Calculated properties

formula, symmetry, system, theory, remark, result
amorphous oxide of In and Zn in the atomic ratio 1:3, -, "O atom (bonded to 1 In and 3 Zn; 3.05 Å from the defect) at an O vacancy (charge +2; the missing O was bonded to 1 In and 3 Zn; nearest metals Zn at 2.4 Å, In at 2.4 Å, Zn at 2.5 Å, Zn at 2.7 Å and Zn at 2.9 Å)", r2SCAN, "not checked against measurements; a learned potential made the glass; without the cell's charged background, about 0.2 eV higher per unit of positive charge; with the core hole its sign may differ", initial-state O 1s binding-energy shift (relative to its element's mean in the defect-free film) 0.32 eV; initial-state O 1s binding-energy shift (relative to the same atom without the defect) 0.34 eV
the aqueous cleavage of the B-O bond of B(OH)2-OSi(OH)3 (a cluster model of borosilicate glass) by F⁻, -, "1 further explicit water, etchant at 1 mol/L, associative path", ωB97M-V/SMD//B3LYP-D4, this method missed its lab check; the change with temperature is unreliable; with so few waters the barrier may be far off, "Gibbs energy barrier at 80 °C (largest rise from the reactants or any minimum reached first) 76.7 kJ/mol; log10 of the Eyring rate per bond in s⁻¹ (80 °C, 1 mol/L of etchant) 1.5"
monoclinic zirconia, "P21/c, No. 14", "O-site C adjacent to Zr-site Ga, charge +2, spin 1/2, on the O site with 3 Zr at a mean 2.09 Å, about C1 symmetry, nucleus: O with 1 C at 1.34 Å and 2 Zr at 2.18 to 2.22 Å, 1.34 Å from the atom with the most spin", HSE06, -, principal ¹⁷O hyperfine value (smallest in size) 6.41 MHz; principal ¹⁷O hyperfine value (middle in size) 7.97 MHz; principal ¹⁷O hyperfine value (largest in size) -35.4 MHz; core-polarization part of the isotropic ¹⁷O hyperfine coupling 10.1 MHz
interstitial H in amorphous Sn-Zn oxide (Sn:Zn = 1:1), -, "155-atom sample no. 1, Fermi level at the conduction band minimum, against ½H2", HSE06 (relaxed in HSE06), a learned potential made the glass; not checked against measurements; includes a lasting rearrangement of the glass, "formation energy at the most stable site (charge -1, as a hydroxyl beside two trapped electrons) -0.41 eV"
"IrAl(110) / TaN(0001) (WC type, Ta-terminated) coincidence interface containing interstitial C", -, "interfacial solute density of one atom per 1.14 nm², 9:16 surface cells in coincidence at 5.9°, TaN side strained by -0.4% and -4.2%", PBEsol, "the same calculation in r2SCAN missed its lab check; an idealized interface, with no sites tried inside the TaN; the conductor would break within itself first", Rice-Wang change in the work of separation per solute atom (negative if embrittling) (solute on the IrAl fracture surface) 0.69 eV
elementary step CH2CH2NH2* → CHCH2NH2* + H* at the Co/Si-terminated (110) surface of CoSi2, -, -, harmonic transition-state theory on optB88-vdW//rev-vdW-DF2, the same calculation in rev-vdW-DF2 missed its lab check on barriers, "log10 of the forward rate constant in s⁻¹ (200 °C) 4.1; log10 of the forward rate constant in s⁻¹ (300 °C) 5.7; log10 of the forward rate constant in s⁻¹ (400 °C) 6.8; log10 of the backward rate constant in s⁻¹ (300 °C, per site at unit coverages) 6.9"
"deposition reaction MoBr4 + 3 SiH3Cl → MoSi2 + SiBr4 + 3 H2 + 3 HCl (solid MoSi2, all other species gaseous)", -, -, RPBE//rev-vdW-DF2, "this method missed its lab check, putting depositions too far uphill", electronic reaction energy -0.94 eV; reaction free energy with each gas at 1 bar (200 °C) -2.30 eV; reaction free energy with each gas at 1 bar (300 °C) -2.55 eV; reaction free energy with each gas at 1 bar (400 °C) -2.81 eV
pristine (100) facet of TiN, -, "one impact of a neutral 35 eV Ar atom, incident along the normal, aimed at a point 0.1 Å from the highest Ti atom, on a line that passes 0.10 Å from Ti 0.2 Å below the top and 0.10 Å from N 2.2 Å below the top, slab at 0 K", r2SCAN molecular dynamics, "not checked against measurements; one trajectory, not a mean", number of the slab's bonds left broken 0.00
As substituting for Si at the coincidence interface of Si-terminated CoSi2(111) with bcc Ta(110), -, "one solute atom per 1.22 nm², matched at 5:8 surface cells, rotated by 24.7°, Ta strained by 0.5% and -1.5%", RPBE, "not checked against measurements; an idealized interface, with no sites tried inside the Ta", segregation energy from a substitutional site in bulk CoSi2 (negative if bound) (most stable site) -0.31 eV
W on Ga's site with added H near the interface of amorphous SiO2 on amorphous InGaZnO4, -, 0.3 Å into the amorphous InGaZnO4 from interface 1, r2SCAN, one site in one model; one charge is only metastable; the glass itself may hold the carrier; the passivant doesn't stay bonded at the defect; its depth differs with its charge; not checked against measurements, transition level above valence band of amorphous InGaZnO4 (+3/+2) 1.66 eV
diffusion of the pair of substitutional Ag and a vacancy on Si sites along the (112)[1-10] symmetric tilt grain boundary in C11b WSi2, -, -, r2SCAN, not checked against measurements, migration barrier (along [11-1]) 3.13 eV
gallium nitride (GaN), -, "Ga-site B adjacent to a Ga-site vacancy, charge -3, C1 symmetry, further mode above the host's phonon bands: the highest of 2 calculated, largest on an N with 3 Ga as neighbours", r2SCAN, "the defect has a further local mode, which wasn't calculated; further local modes may be missing", harmonic wavenumber 804 cm-1
amorphous phase of In-Ga-Zn-O with 3:2:1 cation stoichiometry, -, "O atom (bonded to 3 In and 1 Zn; 2.85 Å from the defect) at an O vacancy (charge +2; the missing O was bonded to 1 In, 1 Ga and 1 Zn; nearest metals In at 2.2 Å, Ga at 2.5 Å, Zn at 2.7 Å, Zn at 2.7 Å and In at 3.5 Å)", r2SCAN, such values missed their lab check; a learned potential made the glass, quadrupole coupling C_Q of ¹⁷O 3.21 MHz; field-gradient asymmetry η 0.16
antimony at the [1-10] tilt Σ3 (112) symmetric coincidence-site-lattice grain boundary in BCC Mo, -, A = 0.73 nm² per solute, RPBE, the same calculation in r2SCAN missed its lab check, segregation energy from a substitutional site in bulk Mo (negative if bound) (most stable site) -0.31 eV
monoclinic (P21/c) Hf0.25Zr0.75O2 with Si on 3.12% of the cation sites, -, "stress-free, one quasi-random Zr24Hf7SiO64 cell", r2SCAN+rVV10, -, density 6.666 g/cm³; effective polar phonon frequency 353 cm-1
galena (lead sulfide), -, N at an interstitial site, DD-RSH-CAM, -, "distance from the N atom to its nearest neighbour, S (charge 0) 1.63 Å; distance from the N atom to its nearest neighbour, S (charge -1) 1.68 Å"
indium phosphide (InP), -, "Na at an interstitial site, q = +1, n_def = 1 × 10²⁰ cm⁻³, no scattering by free carriers", PBEsol (partly with r2SCAN force constants) + T-matrix and Boltzmann transport, the same calculation in r2SCAN missed its lab check on dopants that give free carriers; the defect's scattering is probably a little low, mean phonon-defect scattering rate (0.5 THz) 0.026 ns⁻¹; mean phonon-defect scattering rate (1 THz) 0.85 ns⁻¹; mean phonon-defect scattering rate (1.5 THz) 14 ns⁻¹; mean phonon-defect scattering rate (2 THz) 64 ns⁻¹; mean phonon-defect scattering rate (3 THz) 18 ns⁻¹
aluminum in place of silicon close to where SiO2 meets the polar surfaces of the 4H polytype of SiC, -, "1.4 Å into the 4H-SiC from interface 2, the C face, (000-1), of 4H-SiC against SiO2, at a site bonded to 4 C, Fermi level at the VBM of 4H-SiC, against fcc Al and Si", HSE06, one site in one model; includes a wider rearrangement of the stack; a hybrid's energy for a metal is a doubtful reference; not checked against measurements, formation energy (charge +1) 2.65 eV
F diffusion into the Si-terminated TaSi2(10-12) surface, -, "F overlayer of areal density 9.8 nm⁻² (10 atoms per cell), most weakly held atom penetrating from its optimal site on the surface to its optimal site no more than 2.15 Å beneath it, remainder left adsorbed", RPBE on rescaled rev-vdW-DF2 geometries, "not checked against measurements; the layer reconstructs the surface, and other reconstructions may be lower; metastable, as a structure with a displaced host atom lies lower; a lower minimum on the outer side makes the barrier from there higher; the saddle leads to a state with another adatom moved", overall barrier (without zero-point energy) 3.22 eV
pristine W(100), -, "one impact of a neutral 25 eV He atom, perpendicular impact, aimed 1.63 Å laterally from a surface W at the very top and 1.06 Å from a deeper W 1.5 Å beneath the top, 0 K slab, at the instant of greatest force on the projectile", r2SCAN molecular dynamics, "one trajectory, not a mean", force on the projectile 83.5 eV/Å; distance from the projectile to the nearest W atom 1.04 Å; kinetic energy of the projectile 1.49 eV
•Si≡Si3 defect near the HfSiO4/Si(001) interface, -, "0.5 Å into the Si from interface 2, the lower (001) face of Si against HfSiO4, total charge -1, reaction: Si-H + H in a bond of the channel → bare Si + H2", HISS + transition-state theory with a kT/h prefactor, one path at one site in one model; the bonds that change differ from those named; the same calculation in HSE06 missed its lab check, log10 of the zero-point-corrected forward rate per second (at 125 °C) -5.4; log10 of the zero-point-corrected forward rate per second (at 400 °C) 2.3; log10 of the zero-point-corrected reverse rate per second (at 125 °C) -0.4; log10 of the zero-point-corrected reverse rate per second (at 400 °C) 5.3
"unsupported w-ZnO(0001) film (P6_3mc, 7 cation layers)", -, "2×2 lateral cell, 2 adsorbed OH⁻ on the positive polar face and 2 H⁺ on the negative one, 1 Ca on Zn sites per 36 Å² in the first cation layer of the positive face", one-shot HSE06 on r2SCAN+rVV10 orbitals and geometries, the same calculation in r2SCAN+rVV10 missed its lab check, segregation energy from the film's middle (negative if favorable) -1.236 eV per Ca
3R-MoS2, R3m, "interstitial Li, with the pure elements as reservoirs", r2SCAN+rVV10 with HSE06 band edges, a lower state may be missing; not checked against measurements, formation energy with Fermi level in mid gap -1.28 eV; most stable charge with Fermi level in mid gap 1 e
aluminum nitride (AlN), -, "Al-site Ga adjacent to Al-site Li, charge -1, spin 1/2, about Cs symmetry, nucleus: N with 3 Al at 1.82 to 1.85 Å and 1 Li at 1.95 Å, 3.31 Å from the atom with the most spin, mean of 2 alike", r2SCAN on HSE06 geometries, in a test radical the isotropic part was over 25% off the all-electron value, isotropic ¹⁴N hyperfine coupling a 4.38 MHz; axial ¹⁴N hyperfine coupling b (A∥ = a + 2b) 2.64 MHz